Calculated properties

CsTiO6Br [No. 149] / PBEsol (remark: without LO-TO splitting) / maximum zone-center phonon frequency (no LO-TO splitting) 664 1/cm
CuGaSiO4 [No. 74] / HSE12s / calculated minimum direct energy gap 1.591 eV
Ga3NPSb [P3m1], +0.75% shear strain between [0001] and [11-20] / r2SCAN / mean density of states in a window of roughly ±0.2 eV centred on EF 0.145 states/eV per atom / strain-induced change in total energy 0.124 meV per atom / τ 0.267 GPa
ScGaN2 [R-3m], +2% uniaxial strain along [0001] / r2SCAN+rVV10 / volume 10.5 Å3/atom
Ni4BC [P4/mmm] / HSE06 / volume 9.0 Å3/atom
ordered Ge0.1Si0.9 [No. 44] / HSE06 (remark: doubtful: it includes the strain energy of another functional's geometry) / heat of formation 0.00 eV/atom
Ba3GeS5 [P-43m] / mBEEF (remark: doubtful) / hole effective mass (harmonic mean over directions) 1.088 m0
BaSrMg [Imma], on the lattice of BaCaMg / r2SCAN / mean density of states in a window of roughly ±0.2 eV centred on EF 1.354 states/eV per atom / direction-averaged ωp 2.570 eV / ρ × λ (directional average) 22.72 10⁻¹⁶ Ω m²
CsK2I3 [No. 164] / PBEsol / calculated minimum direct energy gap 3.804 eV
MgHg3SeTe3 [Amm2] / PBEsol / heat of formation -0.32 eV/atom
SbAlPAs [No. 160] / SevenNet-l3i5 (machine-learned potential) (remark: without LO-TO splitting) / maximum zone-center phonon frequency (no LO-TO splitting) 424 1/cm
Te4Bi3AsSe2 [No. 8] / rVV10 (remark: without LO-TO splitting) / maximum zone-center phonon frequency (no LO-TO splitting) 166 1/cm
GaAlBSb3 [No. 8] / BLYP / mean density of states in a window of roughly ±0.4 eV centred on EF 0.058 states/eV per atom
Au2AgIn2Sn [No. 115], -2.25% biaxial strain in (001), no Poisson relaxation / PBEsol / mean density of states in a window of roughly ±0.2 eV centred on EF 0.339 states/eV per atom / average in-plane stress (tensile positive) -4.268 GPa
As4Se3 (tetraarsenic triselenide) [No. 166], ε_[1-100] = -0.75%, uniaxial / BEEF-vdW / strain-induced change in total energy 0.312 meV per atom / tension-positive uniaxial stress -0.551 GPa
RaBaSe2 [No. 166] / optB88-vdW / heat of formation -2.12 eV/atom